DFT results

When tetrakis(dimethylamido)hafnium adsorbed on a full inhibitor layer of butylphosphonic acid (bound by BuPO3H2 + OH* → PC4H10O3* + H2O; 3.4 per nm²), less one molecule per cell, on amorphous SiO2 film surface with an areal OH density of 4.1/nm² (surface cell area 1.45 nm²) is calculated with transition-state theory on ωB97M-V//r2SCAN+rVV10 (remark: not checked against measurements; one patch of a glass that a learned potential made; the slab has a lower form; with estimated vibrations), the Arrhenius activation energy E_a,des for desorption of the intact molecule, T = 250 °C is 1.43 eV, the log10(k_des/s⁻¹) for molecular desorption at 150 °C is 5.3, the log10(k_des/s⁻¹) for molecular desorption at 250 °C is 8.5 and the log10(k_des/s⁻¹) for molecular desorption at 350 °C is 10.7.